Crystal; Symmetry; Theory; Electron effective mass at 33° from the c axis [mₑ]; b-axis electron effective mass [mₑ]; Electron m* at 13° relative to [101] [mₑ]
Br8La2Pb; C2/m; r²SCAN+rVV10; 3.7; 4.2; 8.0